{"formula": "2L-WSe2 on 1L-MoSe2 (AbA CaC AcA stacking, lettered from the bottom)", "case": "stacking written from the bottom layer up, anion sites capitalized, lattice mismatch fully accommodated by strain", "xc": "r²SCAN+rVV10", "remark": "not checked against measurements", "layer-resolved CBM weight (layer 2, numbered bottom to top) [%]": 0.00, "layer-resolved CBM weight (layer 3, numbered bottom to top) [%]": 0.00}
{"formula": "stack of MoS2, WS2 and WS2 (bottom to top) in AbA BcB AbA stacking", "case": "stacking written from the bottom layer up, anion sites capitalized, lattice mismatch fully accommodated by strain", "xc": "rev-vdW-DF2 with spin-orbit coupling", "remark": "not checked against measurements", "layer-resolved CBM weight (layer 2, numbered bottom to top) [%]": 0.00, "layer-resolved CBM weight (layer 3, numbered bottom to top) [%]": 0.00}